Calculated properties

| Compound | Symmetry | System | Theory | Result |
|---|---|---|---|---|
| Ti2FeIr2CuGa2 | P-4m2, no. 115 | P-4m2 order with 100% unlike pairs | DFT (PBEsol) | DOS within ~0.4 eV of E_F 0.564 states/eV per atom |
| Co5Al6 | Immm, no. 71 | -0.8% uniaxial strain along [100] | HSE12s | DOS within ~0.4 eV of E_F 0.244 states/eV per atom; strain energy per atom 0.817 meV per atom; uniaxial stress σ (positive in tension) -2.774 GPa |
| Sc6IrCo5 | Cmmm, no. 65 | +1.5% uniaxial strain along [001] | r2SCAN meta-GGA | DOS within ~0.4 eV of E_F 0.491 states/eV per atom; near-E_F spin polarization -13.80 %; largest local spin magnetic moment μ_spin 1.170 Bohr magnetons |
| Zr3Ru3Si2Ge | P-62m, no. 189 | P-62m order with 50% unlike pairs | BEEF-vdW | DOS within ~0.4 eV of E_F 0.482 states/eV per atom |
| Pt3O8 | R-3, no. 148 | - | HLE17 | DOS within ~0.4 eV of E_F 0.672 states/eV per atom |
| Mg4Ta2Ni3Pd3 | P4/mmm, no. 123 | on the lattice of Mg4Ta2Pd3Pt3 | HSE06 hybrid DFT | DOS within ~0.4 eV of E_F 0.426 states/eV per atom |
| Sr2NiTaO6 | Fm-3m, no. 225 | spins ferromagnetic | r²SCAN+rVV10 | DOS within ~0.4 eV of E_F 0.148 states/eV per atom; near-E_F spin polarization 93.95 %; largest local spin magnetic moment μ_spin 1.027 Bohr magnetons |
| Sn3Pb2Si | P3m1, no. 156 | - | DFT-LDA | DOS within ~0.4 eV of E_F 0.197 states/eV per atom |
| Pb7SiC4 | P3m1, no. 156 | at 4 GPa | r²SCAN+rVV10 | DOS within ~0.4 eV of E_F 0.292 states/eV per atom |
| Mg2Y2Rh4SnSi3 | C2/m, no. 12 | P-1 order with 46% unlike pairs | HISS | DOS within ~0.4 eV of E_F 0.332 states/eV per atom |
| Mg2Pd5Ag3Au2 | Cm, no. 8 | at 5 GPa | TM | DOS within ~0.4 eV of E_F 0.358 states/eV per atom |
| MnCrB4 | P6/mmm, no. 191 | - | MS-PBEl | DOS within ~0.4 eV of E_F 0.391 states/eV per atom; near-E_F spin polarization 19.11 %; largest local spin magnetic moment μ_spin 2.207 Bohr magnetons |
| BaLa5S8 | I-4, no. 82 | - | r2SCAN meta-GGA | DOS within ~0.4 eV of E_F 0.620 states/eV per atom; Hill shear modulus 32.74 GPa; VRH-averaged elastic modulus E 85.04 GPa; elastic stiffness constant C11 120.7 GPa; elastic stiffness constant C12 45.57 GPa; elastic stiffness constant C13 43.87 GPa |
| Ba4AgAu2Bi | R-3m, no. 166 | - | HSE06 hybrid DFT | DOS within ~0.4 eV of E_F 0.494 states/eV per atom |
| Pt5Cu2Al7 | Cmmm | on the lattice of Ni5Cu2Al7 | BEEF-vdW | DOS within ~0.4 eV of E_F 0.238 states/eV per atom |
| RhCo3Ni2Ga6 | I4/mmm, no. 139 | -1.5% biaxial strain in the (110) plane | HSE06 hybrid DFT | DOS within ~0.4 eV of E_F 0.208 states/eV per atom; near-E_F spin polarization 4.72 %; largest local spin magnetic moment μ_spin 1.563 Bohr magnetons |